DFT results

Task: estimate the HSEsol result for CsCl-type PdAl (remark: doubtful).
Answer: density of states within about 0.4 eV of the Fermi level 0.283 states/eV per atom

Q: What does rev-vdW-DF2 give for a lutetium-for-yttrium substitution (15-fold site) in Y$_5$AgZn$_2$ (Fmmm) (substituted fraction x = 1/20)?
A: The density of states within about 0.4 eV of the Fermi level is 1.176 states/eV per atom.

Q: What does DFT-LDA give for an antimony-for-tantalum substitution (site 1 of 2) in 4Hb-TaS$_2$ (P6$_3$/mmc) (substituted fraction x = 1/12)?
A: The density of states within about 0.4 eV of the Fermi level is 0.518 states/eV per atom.

Q: What does r²SCAN+SOC give for a magnesium-for-zinc substitution (next to 12 Zn) in PdZn$_7$ (Fm$\bar{3}$m) (substituted fraction x = 1/28)?
A: The density of states within about 0.4 eV of the Fermi level is 0.239 states/eV per atom.

Q: What does r²SCAN+SOC give for Ca substituting for Y in YPd7 (Fm-3m) (1 in 4)?
A: The density of states within about 0.4 eV of the Fermi level is 1.042 states/eV per atom.

Q: What does GGA-PBEsol give for a neutral Cu vacancy in YCuMnGe2 (I-4m2) (25-atom cell)?
A: The density of states within about 0.4 eV of the Fermi level is 0.601 states/eV per atom, the spin polarisation near the Fermi level is -15.81 %, the net spin moment of the cell is 15.21 μB and the largest spin moment on one atom is 3.000 μB.

Q: What does HISS give for Pd$_2$AgCu$_5$ (I4/mmm)?
A: The density of states within about 0.4 eV of the Fermi level is 0.211 states/eV per atom.

Task: estimate the r²SCAN result for Ba$_2$RuFeO$_6$ (Fm$\bar{3}$m) (remark: not the ground state).
Answer: density of states within about 0.4 eV of the Fermi level 0.276 states/eV per atom, spin polarisation near the Fermi level 70.54 % and largest spin moment on one atom 4.025 μB

Q: What does HSE give for MgYRh$_2$Si$_2$ (C2/m)?
A: The density of states within about 0.4 eV of the Fermi level is 0.339 states/eV per atom.

Task: estimate the r²SCAN result for neutral interstitial titanium in Ti$_8$CO$_4$ (P$\bar{4}$m2) (simulation box of 26 atoms).
Answer: density of states within about 0.4 eV of the Fermi level 0.549 states/eV per atom

Task: estimate the HSE result for MgNiAu$_6$ (P4/mmm).
Answer: density of states within about 0.4 eV of the Fermi level 0.288 states/eV per atom

Q: What does r²SCAN give for neutral scandium on the antimony site in SrScSb (P4/nmm) (simulation box of 24 atoms)?
A: The density of states within about 0.4 eV of the Fermi level is 1.053 states/eV per atom.